We ran r2SCAN on interstitial Li in monoclinic HfO2 [P21/c] and found that its metastable donor level (+/0) above Ev is 4.58 eV.

When the (C_O + H_i) complex in baddeleyite (zirconia) is calculated with HSE06 (remark: C_O–H_i(+5) may not be converged), the metastable transition level (6+/5+) above Ev is 1.35 eV, the metastable transition level (6+/5+) below Ec is 3.86 eV, the metastable transition level (5+/4+) above Ev is 2.77 eV and the metastable transition level (5+/4+) below Ec is 2.44 eV.